Formula & Space group & Case & Functional & Remark & net spin magnetic moment per cell [Bohr magnetons] & Maximum atom-resolved spin moment [Bohr magnetons] \\
\hline
orthorhombic Ca$_{3}$In$_{2}$As$_{4}$ & Pnnm, No. 58 & neutral Ca vacancy (VCa) (10-fold site), cell size N$_{atoms}$ = 36 & optB88-vdW & doubtful & 0.171 & 0.025 \\
orthorhombic Li$_{2}$CuO$_{2}$ & Immm, No. 71 & F-for-O substitution (FO), 25% F substitution & PBE & doubtful & 1 & 0.324 \\
trigonal Ga$_{3}$P$_{2}$As & P3m1, No. 156 & neutral Ga vacancy (VGa) (next to 4 P), cell size N$_{atoms}$ = 24 & r²SCAN & doubtful: the moment doesn't fit the electron count, so bands are partly filled on this k-mesh & 1.292 & 0.190 \\
triclinic GaAl$_{5}$P$_{4}$Sb$_{2}$ & P1, No. 1 & neutral P vacancy (VP) (site 2 of 4), cell size N$_{atoms}$ = 24 & PBEsol & doubtful: the moment doesn't fit the electron count, so bands are partly filled on this k-mesh & 0.776 & 0.053 \\
hexagonal CsHgSb & P6$_{3}$/mmc, No. 194 & Sn-for-Sb substitution (SnSb), 25% Sn substitution & r²SCAN & doubtful: the moment doesn't fit the electron count, so bands are partly filled on this k-mesh & 0.554 & 0.180 \\
hexagonal Na$_{3}$Bi & P6$_{3}$/mmc, No. 194 & neutral Na vacancy (VNa) (11-fold site), cell size N$_{atoms}$ = 24 & PBEsol+D3 & doubtful & 0.320 & 0.051 \\
orthorhombic CaFCl & Pmmn, No. 59 & Se-for-Cl substitution (SeCl), 25% Se doping, +1.2% biaxial strain in the (100) plane & PBE+D3 & - & 1 & 0.707 \\
In3GaS6 & R3 & neutral In interstitial, 30-atom cell & LDA & doubtful & 0.001 & 0.000 \\
LuTlPI & - & S-for-I substitution (SI) in a sheet, 25% S substitution & PBE & doubtful & 0.000 & 0.000 \\
cuprite (Cu$_{2}$O) & - & Mn-for-Cu substitution (MnCu), 1 out of 32 & r²SCAN & doubtful: the moment doesn't fit the electron count, so bands are partly filled on this k-mesh & 4.25 & 3.474 \\
Al5P4As & R3m & S substituting for P (site 1 of 4), 1 in 12 & r²SCAN & doubtful & 0.111 & 0.010 \\
hexagonal BaZrO$_{3}$ & P6$_{3}$/mmc, No. 194 & N-for-O substitution (NO) (6-fold site), 1 out of 18 & r²SCAN & - & 1 & 0.655 \\
monoclinic GaAlO$_{3}$ & Cm, No. 8 & N-for-O substitution (NO) (next to 3 Ga), 8.33% N substitution & PBE & - & 1 & 0.557 \\
orthorhombic ZrO$_{2}$ & Pbcn, No. 60 & neutral Zr self-interstitial (Zr$_\text{i}$), cell size N$_{atoms}$ = 24 & LDA & doubtful & 0.433 & 0.118 \\
trigonal ordered In$_{0.5}$Ga$_{0.5}$Se & P-3m1, No. 164 & Ge-for-Ga substitution (GeGa), -1.2% biaxial strain in the (0001) plane, 1/8 doping & PBE+D3(BJ) & doubtful: the moment doesn't fit the electron count, so bands are partly filled on this k-mesh & 0.675 & 0.096 \\
Ag2GaVTe4 & I-4 & neutral V vacancy, 32-atom cell & LDA & - & 3.026 & 1.302 \\
monoclinic ordered Sn$_{0.5}$Ge$_{1.5}$SiN$_{4}$ & Pm, No. 6 & neutral N vacancy (VN) (site 4 of 8), cell size N$_{atoms}$ = 28 & LAK & doubtful & 0.500 & 0.121 \\
trigonal InGa$_{3}$Al$_{2}$N$_{6}$ & P3m1, No. 156 & Cd-for-Al substitution (CdAl) (site 1 of 2), 1 out of 6 & PBEsol & doubtful: the moment doesn't fit the electron count, so bands are partly filled on this k-mesh & 0.716 & 0.072 \\
In2AlGaTe4 & P3m1 & Ge substituting for Al, 1 in 4 & LDA & doubtful: the moment doesn't fit the electron count, so bands are partly filled on this k-mesh & 0.556 & 0.124 \\
rhombohedral Hf$_{3}$Sn$_{3}$N$_{8}$ & R-3m, No. 166 & neutral Sn vacancy (VSn) (6-fold site), cell size N$_{atoms}$ = 28 & PBEsol & doubtful: the moment doesn't fit the electron count, so bands are partly filled on this k-mesh & 3.558 & 0.267 \\
hexagonal ZnIn$_{2}$S$_{4}$ & P6$_{3}$mc, No. 186 & Fe-for-Zn substitution (FeZn), 1 out of 6 & r2SCAN+D3(BJ) & doubtful: the moment doesn't fit the electron count, so bands are partly filled on this k-mesh & 4.131 & 3.454 \\
β-Y$_{2}$Si$_{2}$O$_{7}$ & - & neutral Y self-interstitial (Y$_\text{i}$), cell size N$_{atoms}$ = 33 & PBEsol & - & 0.995 & 0.193 \\
monoclinic ordered Mg$_{0.125}$Zn$_{0.875}$O & Pm, No. 6 & Cu-for-Zn substitution (CuZn) (site 7 of 7), 14.3% Cu substitution & PBEsol & - & 1 & 0.586 \\
Bi3SbSTe5 & P1 & neutral Bi vacancy (site 2 of 3), 30-atom cell & r2SCAN+rVV10 & doubtful: the moment doesn't fit the electron count, so bands are partly filled on this k-mesh & 0.667 & 0.124 \\